Calculated properties

C interstitial at the asymmetric 64° (8 -9 1 12)/(3 2 -5 -18) grain boundary in hcp Ru (MLFF-screened site, rank 3 out of 106 counting from the most stable, areal solute concentration 0.8 atoms/nm²) was studied in r²SCAN, where its minimum C–Ru separation equals 1.99 angstrom, its net atomic charge of the C solute from Bader analysis equals -0.72 e and its Voronoi atomic volume at the carbon solute equals 10.9 Å3.
HNEtMe adsorbed on bare Rh(111) (coverage 1.01 per nm², intact) was studied in r²SCAN+rVV10, where its shortest N-Rh bond length between adsorbate and surface equals 2.16 angstrom, its largest C-N bond length change, adsorbed minus free molecule equals 0.033 angstrom and its largest C-H bond length change, adsorbed minus free molecule equals 0.010 angstrom.
An H atom (neighbours Zn at 1.53 Å (which has 4 O); nearest O at 2.62 and 2.73 Å) at an O vacancy holding two H (charge 0; as two H on metals; the missing O was bonded to 2 In and 1 Ga; nearest metals Ga at 1.9 Å, In at 2.0 Å, In at 2.5 Å, Zn at 3.1 Å and Ga at 3.4 Å) in amorphous phase of InGaZnO<sub>4</sub> (3 K/ps quench) was studied in r²SCAN (remark: such values missed their lab check, which had only other elements; a learned potential made the glass), where its nuclear quadrupole coupling constant C_Q of ²H equals 0.077 MHz and its EFG tensor asymmetry equals 0.06.
Within rev-vdW-DF2, the reaction ring-C6* → chain-C6* on Si-terminated IrSi(011) (axes b < a < c) (chain-C6: a chain of bare carbon atoms, ring-C6: a ring of bare carbon atoms) is found to have a C–C distance at the transition state (breaking bond) of 1.98 angstrom, a magnitude of the TS imaginary frequency with the slab atoms held fixed of 460 1/cm, a net atomic Bader charges summed over the adsorbate in the transition state of -2.41 e and a ZPVE correction to the forward barrier height of -0.07 eV.
Within scalar-relativistic r²SCAN, a two-atom system of uncharged Pd and Sn in free space (pair potential normalized to the Coulomb repulsion of the bare nuclei, lowest electronic state obtained) (remark: not checked against measurements) is found to have a Coulomb screening function at an internuclear distance of 0.35 Å of 0.0931, a Coulomb screening function at an internuclear distance of 0.4 Å of 0.0734, a Coulomb screening function at an internuclear distance of 0.45 Å of 0.0596, a Coulomb screening function at an internuclear distance of 0.5 Å of 0.0493, a Coulomb screening function at an internuclear distance of 0.6 Å of 0.0337 and a Coulomb screening function at an internuclear distance of 0.7 Å of 0.0225.
Within optB86b-vdW on r²SCAN geometries, Al diffusion by exchange with a vacancy in TiTaN<sub>2</sub> (space group No. 141) (ordered alloy, substitutional on the N site, paired with a N vacancy) (remark: not checked against measurements) is found to have a solute–vacancy binding energy (positive = attractive) of 0.81 eV.
PdCd (space group P4/mmm) (r2SCAN structure) was studied in r²SCAN + Boltzmann transport with a constant relaxation time (remark: this method missed its lab check on Hall coefficients for a constant mean free path; the mean Hall coefficient's sign depends on the scattering that is assumed), where its initial slope dρ_H/dB of the ordinary Hall resistivity for B ∥ a at 295 K (negative if electron-like) equals -0.412 ×10⁻¹⁰ m³/C, its low-field ordinary Hall coefficient R<sub>H</sub> at 295 K for B ∥ c equals 0.911 ×10⁻¹⁰ m³/C and its ordinary ⟨R<sub>H</sub>⟩ (295 K, B → 0, orientation average) equals 0.029 ×10⁻¹⁰ m³/C.
Within PBE0-D3(BJ)/SMD//B3LYP-D4, the attack of OH⁻, accompanied by N(CH<sub>3</sub>)<sub>4</sub>⁺, that cleaves the Si–O bond of Si(OSiH<sub>3</sub>)<sub>2</sub>F-OSiH<sub>3</sub> (a molecular model of SiO<sub>2</sub>) in water (microsolvated by 3 additional H2O, c(preassociated etchant) = 1 mol/L, associative path) (remark: this method missed its lab check) is found to have a complexation free energy at 25 °C (reactant complex minus separated reactants) of 22.7 kJ/mol, a first transition-state free energy referenced to the reactants at infinite separation (silicon–oxygen bond formation, 25 °C) of 43.1 kJ/mol, a Gibbs energy of the addition intermediate at 25 °C measured from the isolated reactants of -23.2 kJ/mol, a ΔG(isolated reactants → transition state 2) for cleavage of the Si–O bond at 25 °C of 19.1 kJ/mol and a product-complex free energy at 25 °C, referenced to the free reactants of -25.5 kJ/mol.
Within B3LYP-D4/C-PCM, the transition state in the aqueous cleavage of the Si-Si bond of SiH2(SiH3)-SiH3 (a cluster model of silicon) by water (helped by H3PO4) (3 further explicit waters, etchant at 1 mol/L, direct path with no adduct; at this point: Si-O forms, Si-Si breaks and 3 H transfers) is found to have a distance between the central Si and the leaving Si of 2.926 angstrom, a magnitude of the imaginary wavenumber of 71 1/cm, a Si-O distance (forming bond) of 1.765 angstrom and an angle between the forming bond and the leaving-group bond of 175 °.
fcc Cu Σ3(111)[1-10] symmetrical tilt grain boundary with In solute (A = 0.66 nm² per solute) was studied in PBEsol (remark: only its sign in r2SCAN was checked against measurements), where its solute-induced change in the work of separation per solute atom in the Rice-Wang model, lowest-energy site on either fracture surface (negative = embrittling) equals -1.21 eV.
vacancy-compensated Si-doped zinc-blende Al<sub>0.67</sub>Sc<sub>0.33</sub>N (Si on 6.25% and vacancies on 2.08% of cation sites) (zero stress, one Al<sub>28</sub>Sc<sub>16</sub>Si<sub>3</sub>N<sub>48</sub> special quasirandom structure (SQS)) was studied in r²SCAN+rVV10, where its effective coordination number (ECN) of N equals 3.6 and its average length of bonds to N equals 1.928 angstrom.
Ni (space group No. 225) (tensile loading in the [110] direction, uniaxial stress state) was studied in PBEsol, where its d<sub>min</sub>(Ni–Ni) at peak stress (neighbor pairs of the unstrained lattice) equals 2.44 angstrom and its maximum Ni-Ni distance at maximum stress among pairs that are neighbors at zero strain equals 2.66 angstrom.
Within scalar-relativistic r²SCAN, a two-atom system of uncharged Rb and Bi in free space (head-on impact, CM-frame energies, lowest electronic state obtained) (remark: not checked against measurements) is found to have a r<sub>min</sub>(E = 300 eV) of 0.992 angstrom, a r<sub>min</sub>(E = 1000 eV) of 0.733 angstrom and a r<sub>min</sub>(E = 3000 eV) of 0.530 angstrom.
Within r²SCAN, amorphous indium gallium zinc oxide (In:Ga:Zn = 10:1:1 in atomic ratio) with interstitial chlorine (at a site where it rests at charge -1 as a chloride ion, with Cl bonded to Ga at 2.30 Å, In at 2.79 Å, In at 2.90 Å, In at 2.93 Å, Fermi level at the conduction band minimum, against ½Cl2) (remark: a learned potential made the glass; not checked against measurements; one site in one model; includes a lasting rearrangement of the glass) is found to have a formation energy in charge state -1 of -0.57 eV.
a near-interface Si dangling bond with Si-Ge, Si-O and Si-Si back bonds in the stack of SiO<sub>2</sub> on Si<sub>0.5</sub>Ge<sub>0.5</sub>(001) biaxially strained to match Si (0.7 Å into the Si0.5Ge0.5 from interface 2, total charge 0, reaction: Si-H → bare Si + H in a nearby bond) was studied in RPBE (remark: one path at one site in one model; the same calculation in HSE06 missed its lab check), where its E<sub>a</sub>,fwd equals 2.65 eV, its reverse reaction barrier equals 0.68 eV and its ΔE = E<sub>final</sub> − E<sub>initial</sub> equals 1.97 eV.
the gas-phase reaction Cr(thd)3 → Cr(thd)2 + thd (thd: 2,2,6,6-tetramethyl-3,5-heptanedionato) was studied in ωB97M-V//PBE0-D3(BJ) (remark: not checked against measurements), where its bond strength as the dissociation enthalpy at T = 298 K equals 350.0 kJ/mol, its reaction Gibbs energy, Δ<sub>r</sub>G, at T = 298 K and p = 1 bar equals 277 kJ/mol, its reaction Gibbs energy, Δ<sub>r</sub>G, at T = 500 K and p = 1 bar equals 226 kJ/mol and its reaction Gibbs energy, Δ<sub>r</sub>G, at T = 700 K and p = 1 bar equals 175 kJ/mol.
Os substituting for Al in α-Al<sub>2</sub>O<sub>3</sub> (spin state with total moment 2 μB for defect charge +1 and 1 μB for defect charge 0) was studied in HISS (remark: such barriers missed their lab check, and real ones can be far lower), where its activation barrier for capture of a hole at charge 0, Marcus model equals 1.97 eV.
interstitial La in amorphous SiO<sub>2</sub> (charge +2 e, most stable site in each amorphous cell, cell-averaged) was studied in r²SCAN (remark: this method missed its lab check; a learned potential made the glass; charge or spin leaves the guest in some cells), where its separation of the lanthanum atom from its closest neighbor equals 2.23 angstrom.
Within r²SCAN+rVV10//rev-vdW-DF2, SiI* + H* → HI* + Si* on an Si-terminated Mo<sub>5</sub>Si<sub>3</sub>(110) slab (remark: not checked against measurements) is found to have a ΔE<sub>r</sub> (each adsorbed species calculated separately) of 1.69 eV.
The reaction Ru(EtCp)* + H2 → RuH* + EtCpH on hydroxylated monoclinic ZrO2(-111), with 4.5 bridging OH per nm², carrying the product of O-H* + Ru(EtCp)2 → O-Ru(EtCp)* + EtCpH (1.33 nm² cell) was studied in r²SCAN+rVV10 (remark: the precursor's own reaction is doubtful), where its d<sub>TS</sub>(H–C) of the bond formed in the reaction equals 1.12 angstrom, its d<sub>TS</sub>(Ru–H) of the bond formed in the reaction equals 1.58 angstrom, its H-H distance at the transition state, for a bond that the reaction breaks equals 2.93 angstrom, its smallest of the 5 scissile ruthenium–carbon bond distances at the transition state equals 2.04 angstrom, its longest ruthenium–carbon distance in the transition state among the 5 such bonds broken in the reaction equals 2.37 angstrom and its lower bound on the imaginary frequency of the transition state equals 101 1/cm.
The reaction O-H* + Ru(tmm)(CO)3 → O-Ru(CO)3(tmm·H)* (Ru(tmm)(CO)3 = tricarbonyl(trimethylenemethane)ruthenium) at a full inhibitor layer of acetylacetone (enol) (bound by Hacac + OH* → C5H7O2* + H2O; 3.3 per nm²) on amorphous HfO<sub>2</sub> surface bearing 6.7 OH groups per nm² (cell footprint 1.19 nm²) was studied in r²SCAN+rVV10 (remark: a surface atom is drawn up, over an unknown barrier; an unconfirmed saddle; one patch of a glass that a learned potential made), where its length of the reacting H–C bond in the transition-state structure equals 1.36 angstrom, its length of the reacting Ru–O bond in the transition-state structure equals 2.18 angstrom, its length of the reacting O–H bond in the transition-state structure equals 1.21 angstrom and its length of the reacting Ru–C bond in the transition-state structure equals 3.24 angstrom.
The reaction Si-N + HCl → Si-Cl + H-N of one molecule with one Si-N bond in hydrogenated amorphous silicon carbon nitride (SiCN:H) with 39 at.% H (model composition Si<sub>36</sub>N<sub>22</sub>C<sub>28</sub>H<sub>54</sub>) (one site selected as typical, initial bond length 1.77 Å, attacked Si linked to 3 N and 1 C, leaving-group N to 3 Si at 118° and 122° to the bond being broken) was studied in r²SCAN+rVV10 (remark: not checked against measurements; the glass is a bond-switching model; the molecule is no longer intact at the start), where its ΔE(free molecule + empty glass → pre-reaction complex) equals -0.51 eV.
Within harmonic transition-state theory on r²SCAN+rVV10//rev-vdW-DF2, CH<sub>3</sub>CH* dissociation to CH<sub>3</sub>C* + H* on Si-terminated PtSi(011) (cell axes ordered b < a < c) (remark: the same calculation in rev-vdW-DF2 missed its lab check on barriers) is found to have a decadic logarithm of the forward rate coefficient in s⁻¹ at 200 °C of -2.8, a decadic logarithm of the forward rate coefficient in s⁻¹ at 300 °C of 0.0 and a decadic logarithm of the forward rate coefficient in s⁻¹ at 400 °C of 2.0.
Within PBEsol on rescaled r²SCAN geometries (VASP), substitutional Ca on the Al site at the (111) intrinsic stacking fault in AlP (space group No. 216) (net charge -1 e) (remark: not checked against measurements; uncertain by about 0.005 eV from the potential step across the fault) is found to have a dopant segregation energy at the site closest to the fault plane, taken from the side of the polar fault with the lower dopant energy, negative values meaning segregation is favored of -0.116 eV.